Simulation summary

1. Ca2TeSe [P4mm, no. 99], ordered P4mm structure with 50% unlike-atom pairs: PBE+D3(BJ) energy of formation -1.91 eV/atom
2. Y4Te3 [R-3m, no. 166]: DFT (LDA) energy of formation -1.17 eV/atom
3. PtMnSb [I-4m2, no. 119]: SevenNet-l3i5 (machine-learned potential) (remark: not the ground state; doubtful) energy of formation -0.40 eV/atom
4. InH2Cl [P6/mmm, no. 191]: PET-OMAD-S (machine-learned potential) energy of formation 0.06 eV/atom
5. Fe3NiC4 [Cm, no. 8]: DFT-PBE energy of formation 0.52 eV/atom
6. Ni3CuSn2 [P-6m2, no. 187]: AM05 energy of formation -0.13 eV/atom
7. CuIn4 [C2/m, no. 12]: DFT-PBEsol energy of formation 0.08 eV/atom
8. CoPt3Si8 [Pmmm, no. 47]: DFT-PBEsol energy of formation -0.54 eV/atom
9. WMoO6 [P4/mmm, no. 123]: DFT-PBE energy of formation -2.01 eV/atom
10. Ti3HfCN3 [Amm2, no. 38]: DFT (LDA) (remark: doubtful: it includes the strain energy of another functional's geometry) energy of formation -1.85 eV/atom
11. WMoS4 [P-3m1, no. 164]: PET-OMat-S (machine-learned potential) (remark: doubtful: it includes the strain energy of another functional's geometry) energy of formation -0.84 eV/atom
12. CaPbO2 [Pmma, no. 51]: DFT (LDA) energy of formation -2.32 eV/atom